When the reaction O-[C4H12NSi]* + AlMe3 → O-AlMe2* + [C4H12NSi]Me (AlMe3 = trimethylaluminium) at a full inhibitor layer of bis(dimethylamino)dimethylsilane (bound by SiMe2(NMe2)2 + H* → SiC4H12N* + C2H7N; 1.8 per nm²), less one molecule per cell, on amorphous Al2O3 with 7.2 OH per nm² (1.11 nm² cell, gas at 10 Pa) is calculated with transition-state theory on rev-vdW-DF2//r²SCAN+rVV10 (remark: not checked against measurements; from a constrained structure, not a true saddle; one patch of a glass that a learned potential made; other bonds change too; the slab has a lower form; with estimated vibrations), the log10[k(250 °C)/s⁻¹] for the adsorbed precursor state reacting is 0.1.

We ran transition-state theory on ωB97M-V//r²SCAN+rVV10 on the reaction O-H* + Ta(NtBu)(NMe2)3 → O-Ta(NHtBu)(NMe2)3* (Ta(NtBu)(NMe2)3 = (tert-butylimido)tris(dimethylamido)tantalum) at a full inhibitor layer of (dimethylamino)trimethylsilane (bound by SiMe3(NMe2) + H* → SiC3H9* + C2H7N; 0.7 per nm²) on methylated a-SiO2 slab modeling SiOCH, bearing 2.8 Si-CH3 groups and 1.4 OH groups per nm² (at a gas pressure of 10 Pa, in a 1.45 nm² simulation cell) (remark: not checked against measurements; one patch of a glass that a learned potential made; the slab may have a lower form; with estimated vibrations) and found that its log10[k(250 °C)/s⁻¹] for the adsorbed precursor state reacting is 2.9.